HISS gives oxygen interstitial near the heterointerface of an amorphous HfO2 film on amorphous In3GaZn2O8 (at a depth of 5.1 Å in amorphous HfO2 from interface 1, bonded to 2 Hf + 1 O for q = 0 and to 3 Hf for q = -2) (remark: one site in one model; a metastable level in HSE06; includes a wider rearrangement of the stack; the same calculation in HSE06 missed its lab check) a transition level above valence band of amorphous In3GaZn2O8 (0/-1) of 1.84 eV and a transition level above valence band of amorphous In3GaZn2O8 (-1/-2) of 1.35 eV.
DFT (r2SCAN) gives N_O + H near the interface of amorphous Al2O3 on amorphous In3GaZn2O8 (in the amorphous In3GaZn2O8, 2.4 Å away from interface 1) (remark: one site in one model; a metastable level in HSE06; the glass itself may hold the carrier; the passivant doesn't stay bonded at the defect; includes a wider rearrangement of the stack; the same calculation in HSE06 missed its lab check) a transition level above valence band of amorphous In3GaZn2O8 (+2/+1) of 0.77 eV.